Q: What does RPBE give for the clean distorted cubic TaN(100) surface with an adsorbed Mo_5 cluster (most stable structure located, not reacted with the substrate) (remark: the same calculation in r2SCAN+rVV10 missed its lab check; rests on an intact structure that is metastable against reacting with the surface; a soft, vacancy-free slab, unlike the real crystal)?
A: The binding energy per atom relative to isolated adatoms (positive = bound) is 1.44 eV, the single-atom removal energy, referenced to an isolated adatom on the surface is 1.76 eV, the formation energy per atom relative to the bulk metal is 1.60 eV, the energy released per atom on forming the adsorbed cluster from free gas-phase atoms (positive if exothermic) is 4.05 eV and the energy to split into supported clusters of 3 and 2 atoms is 2.72 eV.

Q: What does DFT-HSE06 give for the Gaᵢ defect in zinc-blende gallium(III) phosphide (most stable geometry for each charge state) (remark: not checked against measurements)?
A: The CTL (+3/+2) referenced to the valence band edge, cell volume changed hydrostatically by -1.5% is 0.226 eV, the CTL (+3/+2) referenced to the valence band edge, cell volume changed hydrostatically by +1.5% is 0.262 eV, the defect level E(+3/+2) − Ev, (001) biaxial strain of -2% is 0.135 eV, the defect level E(+3/+2) − Ev, (001) biaxial strain of +2% is 0.135 eV, the Fermi level above EV at which the stable charge state changes between +3 and +2, at -1% strain under uniaxial stress along [110] is 0.176 eV and the Fermi level above EV at which the stable charge state changes between +3 and +2, at +1% strain under uniaxial stress along [110] is 0.216 eV.